LDA gives the (11-20) facet of intermetallic Ru5Pt (P-6m2) (8.1 Å thick layer) a work function of 4.74 eV.
r²SCAN predicts that a film, in (110) orientation, of intermetallic Y2ZnIn (approximately 10 Å thick, with Sn on the outermost In sites) has a work function of 3.66 eV.
PBEsol predicts that the (100) surface of V5Mo2 (C2/m) (9.0 Å film) has a work function of 3.89 eV.
optB88-vdW predicts that the (110) facet of intermetallic Sc5Co4Cu (P4/mmm) (8.7 Å thick layer) has a work function of 3.32 eV.
vdW-DF-cx predicts that the (11-20) facet of Au2SnSb (gold tin antimonide) (R3m) (10.3 Å thick layer) has a work function of 4.36 eV.
LDA predicts that the (100) facet of ScZrTi2P2 (scandium zirconium titanium phosphide) (I4mm) (7.3 Å thick layer) has a work function of 3.77 eV.
HSE06 gives the (010) facet of Ca2NiC2 (calcium nickel carbide) (P-3m1) (6.6 Å thick layer) a work function of 3.06 eV.
r²SCAN gives the (10-10) facet of intermetallic Rh2Co (P-3m1) (4.6 Å thick layer) a work function of 4.71 eV.
HSE06 gives the (100) facet of Ga1 P1 Sb1 Sr2 (P21/m) (7.0 Å thick layer) (remark: doubtful) a work function of 2.78 eV.
PBEsol gives the (110) facet of VNiGe (vanadium nickel germanide) (P21/m) (11.3 Å thick layer) a work function of 4.18 eV.
HSE06 gives the (001) facet of intermetallic Ti5Mo (P-1) (6.6 Å thick layer) a work function of 4.29 eV.
PBEsol predicts that the (001) facet of intermetallic RuNiAl (Cmcm) (3.8 Å thick layer) has a work function of 4.71 eV.
LDA predicts that the (11-20) facet of intermetallic TiCuAl (P-6m2) (8.4 Å thick layer) has a work function of 4.63 eV.
HISS predicts that the (010) facet of intermetallic Sc6Ir5Pt (Cmmm) (6.6 Å thick layer) has a work function of 4.29 eV.
r²SCAN predicts that the (100) facet of intermetallic TaMo6 (I4/mmm) (7.9 Å thick layer) has a work function of 3.92 eV.
BLYP gives a (10-10) film of Ba2YS3 (about 14 Å thick (on the ordered crystal's own axes), with Sr for the outermost Ba) a work function of 1.98 eV.
r²SCAN+SOC predicts that the (0001) facet of intermetallic MgPt3Ga3 (R-3) (11.5 Å thick layer) has a work function of 3.80 eV.
PBEsol gives the (110) facet of intermetallic HfZrAg (I4mm) (6.8 Å thick layer) a work function of 3.81 eV.
r²SCAN gives the (001) facet of intermetallic Au5Ag6Cu (Immm) (12.0 Å thick layer) a work function of 4.54 eV.
r²SCAN+D3(BJ)-ATM predicts that the (100) surface of Sr2Pd4As3 (I-4m2) (8.5 Å film) has a work function of 3.89 eV.
r²SCAN gives the (10-10) facet of Sc2Ni3Si (scandium nickel silicide) (P63/mmc) (4.3 Å thick layer) a work function of 3.54 eV.
r²SCAN gives the (11-20) facet of intermetallic Be2Hf (P6/mmm) (5.7 Å thick layer) a work function of 4.38 eV.
r²SCAN+rVV10 gives the (100) surface of NdRu2Ge2 (I4/mmm) (8.4 Å film) a work function of 4.34 eV.
r²SCAN+SOC predicts that the (0001) surface of ZrCu3 (P63/mmc) (10.4 Å film) has a work function of 4.25 eV.
MS0 predicts that a film, in (010) orientation, of intermetallic WPt2 (approximately 8 Å thick, with Pd on the outermost Pt sites) has a work function of 4.85 eV.
r²SCAN predicts that the (001) facet of intermetallic HfPd4Au4 (I4/mmm) (3.9 Å thick layer) has a work function of 4.90 eV.
HSE06 predicts that the (10-10) surface of Mg4Pd2Ag3 (P-3m1) (15.6 Å film) has a work function of 3.99 eV.
PBEsol predicts that a film, in (001) orientation, of intermetallic Mg4Y3Cu2 (ca. 8 Å thick, in the ordered crystal's own setting, outermost Y sites occupied by Sc) has a work function of 3.33 eV.
r²SCAN gives a film, in (110) orientation, of intermetallic Ti2TaMo3 (thickness ≈ 9 Å) a work function of 4.63 eV.
HSE06 gives the (110) facet of intermetallic Pd3ZnIn2 (P4/mmm) (11.2 Å thick layer) a work function of 4.54 eV.
r²SCAN gives the (001) facet of Sr3Cu2Ge3 (strontium copper germanide) (Cmcm) (7.9 Å thick layer) a work function of 3.62 eV.
PBEsol gives the (100) surface of Ni2AuIn (I-4m2) (3.8 Å film) a work function of 4.41 eV.